Within DFT (LDA), Au substituting for Sn in LiNbO3-type ZnSnO3 [R3c] (1 in 8) (remark: doubtful: it includes the strain energy of another functional's geometry) is found to have a substitution energy of 6.57 eV. Substitutional Ta on the Nb site (Ta_Nb) in NbFeNi2 [#139] (1 of 9 replaced) was studied in DFT-PBEsol, where its substitution energy equals -0.20 eV. Substitutional Pt on the Cu site (Pt_Cu) in Rh2CuAl [#225] (1 of 8 replaced) was studied in hybrid DFT (HSE06), where its substitution energy equals 0.59 eV. Substitutional Se on the N site (Se_N) (site 1 of 5) in Ga8N5P3 [#156] (1 of 15 replaced) was studied in mBEEF (remark: doubtful: it includes the strain energy of another functional's geometry), where its substitution energy equals 0.79 eV. Within PET-OMAD-S (machine-learned potential), substitutional Pt on the Au site (Pt_Au) (5-fold site) in YAu2Al4Si [#129] (1 of 8 replaced) is found to have a substitution energy of -1.49 eV. Substitutional Br on the S site (Br_S) (next to 3 Nb) in NbPtS4 [#164] (1 of 16 replaced) was studied in r2SCAN+D3(BJ), where its substitution energy equals -0.35 eV. Within hybrid DFT (HSE06), substitutional Ga on the Si site (Ga_Si) in Zr3Pd4Ge2Si2 [#12] (1 of 6 replaced) (remark: doubtful: it includes the strain energy of another functional's geometry) is found to have a substitution energy of 0.42 eV. Substitutional Mg on the Be site (Mg_Be) in Sr3BeN2O [#123] (1 of 4 replaced) was studied in MACE-MPA-0 (machine-learned potential), where its substitution energy equals 2.29 eV.